First-principles data

We ran PBEsol on rescaled r2SCAN geometries on the Ta_Al-O_i pair in Al [Fm-3m] (supercell with 108 lattice sites) (remark: not checked against measurements; takes r2SCAN's k-mesh correction, which is too large for this functional; the interaction reaches far, so further shells and periodic images may matter; only an order of magnitude, with no vibrational entropy) and found that its log10 of the equilibrium association constant K = [XY]/([X][Y]) in dilute solution at 100 °C (pair and free-solute concentrations per host atom) is 2.6 and its log10 of the equilibrium association constant K = [XY]/([X][Y]) in dilute solution at 400 °C (pair and free-solute concentrations per host atom) is 1.9.
We ran PBEsol on rescaled r2SCAN geometries on the Ti_Mo-O_i pair in Mo [Im-3m] (supercell with 108 lattice sites) (remark: not checked against measurements; only an order of magnitude, with no vibrational entropy) and found that its log10 of the equilibrium association constant K = [XY]/([X][Y]) in dilute solution at 100 °C (pair and free-solute concentrations per host atom) is 11.4 and its log10 of the equilibrium association constant K = [XY]/([X][Y]) in dilute solution at 400 °C (pair and free-solute concentrations per host atom) is 6.5.